With DFT-r2SCAN, we obtain for Mo₂GdSbO₉ (space group C2/c, no. 15) an electrons per atom (filled shells, Sb 5s) of 1.5, a band centre from the valence band top (filled shells, Sb 5s) of -5.62 eV, an electrons per atom (filled shells, Sb 5p) of 1.5, a band centre from the valence band top (filled shells, Sb 5p) of -3.11 eV, an electrons per atom (filled shells, O 2p) of 4.8 and a band centre from the valence band top (filled shells, O 2p) of -2.59 eV.

Calculations on Rb₂GeTe₃O₁₂ (space group R3̄m, no. 166) with DFT-r2SCAN yield an electrons per atom (filled shells, Te 5s) of 0.7, a band centre from the valence band top (filled shells, Te 5s) of -10.07 eV, an electrons per atom (filled shells, Te 5p) of 1.3, a band centre from the valence band top (filled shells, Te 5p) of -5.92 eV, an electrons per atom (filled shells, O 2p) of 5.0 and a band centre from the valence band top (filled shells, O 2p) of -2.53 eV.